Calculated properties

With DFT (r2SCAN), we obtain for AuCs4O2RbTe (P4/mmm, tetragonal) (remark: doubtful) an electron band mass of 0.93 mₑ.

Calculations on beta-oxygen (R-3m, rhombohedral) (+2% biaxial (0001) strain at constant perpendicular cell length) with TM yield an electron band mass of 3.12 mₑ.

With TPSS, we obtain for tin carbide (P63mc, hexagonal) (+1.6% [11-20] uniaxial strain, lateral dimensions fixed) an electron band mass of 0.06 mₑ.

With mTASK, we obtain for AsFBr2 (Cm) an electron band mass of 1.50 mₑ.

With hybrid DFT (HSE06), we obtain for Cd3Pb3S2Se4 (P3m1, trigonal) (remark: doubtful) an electron band mass of 0.85 mₑ.

Calculations on dolomite-type MgCdC2O6 (R-3) (-4.5% uniaxial strain along [11-20]) with DFT (r2SCAN) (remark: doubtful) yield an electron band mass of 0.93 mₑ.

With DFT (r2SCAN), we obtain for Ba3In4O9 (R32) an electron band mass of 0.28 mₑ.

Calculations on Br6CaRbSb (P-31m, trigonal) with DFT (r2SCAN) yield an electron band mass of 1.11 mₑ.

With DFT (r2SCAN), we obtain for CdPb3Sn2Te6 (C2/m, monoclinic) (remark: doubtful: the gap is so narrow that the bands may be inverted) an electron band mass of 0.17 mₑ.

Calculations on Ca4Mg2As2BiSb (Cm) (+0.5% uniaxial strain along [001]) with DFT (LDA) (remark: doubtful) yield an electron band mass of 0.30 mₑ.

With mTASK, we obtain for gallium(III) sulfide (I41md, tetragonal) (-2% axial strain in the [001] direction) an electron band mass of 0.69 mₑ.

Calculations on C24H28N2O4 (C2/c, monoclinic) (P = 1 GPa) with r²SCAN+rVV10 yield an electron band mass of 1.52 mₑ.

Calculations on Mg7S6Se2Sn (P3m1, trigonal) with hybrid DFT (HSE06) yield an electron band mass of 1.04 mₑ.

Calculations on I2O2Sr2Zn (C2/m, monoclinic) with DFT (LDA) yield an electron band mass of 0.31 mₑ.

Calculations on Cl3F3GeSi (C2/m, monoclinic) with r²SCAN+D3(BJ) yield an electron band mass of 0.86 mₑ.

With DFT (r2SCAN), we obtain for ordered Hf0.25Zr0.75O2 (P1, triclinic) (-0.75% (001) biaxial strain) (remark: doubtful) an electron band mass of 1.92 mₑ.

Calculations on GeNO2Sc (Imma, orthorhombic) with hybrid DFT (HSE06) yield an electron band mass of 0.88 mₑ.

With rVV10, we obtain for C7H5IO2 (P21, monoclinic) an electron band mass of 4.21 mₑ.

With DFT (r2SCAN), we obtain for CdCuNaS2 (P3m1, trigonal) (P = 1.5 GPa) an electron band mass of 0.18 mₑ.

With DFT-PBEsol, we obtain for minium (lead(II,IV) oxide) (-2% (100) biaxial strain) an electron band mass of 0.36 mₑ.

With DFT-PBEsol, we obtain for ordered InBr0.8I0.2 (C2/m, monoclinic) (+1.2% [001]/[010] shear strain) (remark: doubtful) an electron band mass of 0.22 mₑ.

Calculations on BaBi2S4 (Cmcm, orthorhombic) with DFT-PBEsol yield an electron band mass of 0.25 mₑ.

With rev-vdW-DF2, we obtain for Cl2O (I41/amd, tetragonal) (P = 2 GPa) an electron band mass of 0.54 mₑ.

Calculations on C4O2S4 (P21/c) with rVV10 yield an electron band mass of 2.91 mₑ.

Calculations on Mg3Se2Te (Immm, orthorhombic) (+2% (010) biaxial strain) with WC yield an electron band mass of 0.26 mₑ.

With TASK, we obtain for HfPtS4 (P1, triclinic) (P = 3 GPa) an electron band mass of 0.72 mₑ.

With r²SCAN+D3(BJ), we obtain for ClCs6F3H2 (Cm, monoclinic) an electron band mass of 0.58 mₑ.

Calculations on aluminium sulfide (I41md, tetragonal) (same cell size and shape as Al2Se3) with TASK yield an electron band mass of 0.46 mₑ.

Calculations on CdGeInTe4Tl (I222, orthorhombic) with DFT (r2SCAN) (remark: doubtful) yield an electron band mass of 0.35 mₑ.

Calculations on AgHgIS (Pmma, orthorhombic) with hybrid DFT (HSE06) yield an electron band mass of 0.26 mₑ.

Calculations on In2Hf2O7 (C2/m) with r²SCAN+rVV10 yield an electron band mass of 0.45 mₑ.

Calculations on ordered Mg0.25Cd0.5Zn0.25Te (Pmm2, orthorhombic) with SCAN yield an electron band mass of 0.11 mₑ.